Calculated properties

Sc$_2$PdSi$_2$ (C2/m), +1.2% uniaxial strain along [001] by PBEsol => atomic volume 17 Å³ per atom